Simulation summary

PBEsol on HSE06 geometries gives the Si-Ge pair (SiAl–GeAl) in wurtzite AlN (charge -1, spin 1/2, about Cs symmetry, nucleus: Al with 4 N at 1.83 to 1.95 Å, 3.24 Å from the atom with the most spin, mean of 2 alike) (remark: this charge is never the stable one; the isotropic part lacks core polarization) an isotropic component of the aluminum-27 hyperfine interaction of 10.6 MHz and a b(²⁷Al) = (A∥ − A_iso)/2 of 0.65 MHz.
PBEsol on HSE06 geometries gives substitutional Rh on the Al site (RhAl) in alpha-Al2O3 in R-3c, No. 167 (charge -1, spin 1/2, about C1 symmetry, nucleus: Al with 6 O at 1.82 to 2.03 Å, 2.76 Å from the atom with the most spin) (remark: the isotropic part lacks core polarization) an isotropic component of the aluminum-27 hyperfine interaction of -4.15 MHz and a b(²⁷Al) = (A∥ − A_iso)/2 of 0.75 MHz.